compound & case & functional & remark & result \\
\hline
CO2* decomposition into CO* and O* on ruthenium (10-15) precovered with 8.9 CO nm⁻² & lateral cell area: 1.35 nm² & harmonic transition-state theory on rev-vdW-DF2 & this method missed its lab check on clean surfaces' barriers; the layer rearranges into a higher form than its reference, and a lower one may exist; the search may have missed a lower arrangement of the layer & log10 of the forward rate constant in s⁻¹ at 200 °C 6.0; log10 of the forward rate constant in s⁻¹ at 300 °C 7.3; log10 of the forward rate constant in s⁻¹ at 400 °C 8.2; log10 of the backward rate constant in site⁻¹ s⁻¹ at 300 °C and unit coverages 2.7 \\
CH2CH(ads) → CH2(ads) + CH(ads) on Ir(100) & - & harmonic transition-state theory on rev-vdW-DF2 & this method missed its lab check on barriers & log10 of the forward rate constant in s⁻¹ at 200 °C 3.6; log10 of the forward rate constant in s⁻¹ at 300 °C 5.3; log10 of the forward rate constant in s⁻¹ at 400 °C 6.5; log10 of the backward rate constant in site⁻¹ s⁻¹ at 300 °C and unit coverages 1.5 \\
reaction Rh(Me-amd)(CO)2* → Rh(CH3NC(CH3)NCH2)(CO)2* + H* on Rh(111) precovered with 10.2 H per nm² & 1.57 nm² cell, Me-amd: N,N'-dimethylacetamidinate & harmonic transition-state theory on rev-vdW-DF2 & this method missed its lab check on clean surfaces' barriers; a ligand is bound by another atom than usual; may be too fast, as any rise to the separated fragments isn't counted & log10 of the forward rate constant in s⁻¹ at 200 °C 7.9; log10 of the forward rate constant in s⁻¹ at 300 °C 9.1; log10 of the forward rate constant in s⁻¹ at 400 °C 10.0 \\
reaction Mo(CH2CHCH2)Cp(CO)2* → Mo(cyclo[CCHCHCHCH])(CH2CHCH2)(CO)2* + H* on Mo(111) & - & harmonic transition-state theory on rev-vdW-DF2 & this method missed its lab check on barriers & log10 of the forward rate constant in s⁻¹ at 200 °C 8.2; log10 of the forward rate constant in s⁻¹ at 300 °C 9.0; log10 of the forward rate constant in s⁻¹ at 400 °C 9.7; log10 of the backward rate constant in site⁻¹ s⁻¹ at 300 °C and unit coverages 6.6 \\